DFT results

ωB97X-D3(BJ) run on bimolecular gas-phase abstraction step GeH3 + NbF5 → GeH3F + NbF4 finished: Hirshfeld charge on the Nb in the first product = 1.03 e, Ge-F distance (new bond in the second product) = 1.75 Å, Ge-F Mayer bond order (new bond in the second product) = 0.92, Hirshfeld charge on the Ge in the second product = 0.41 e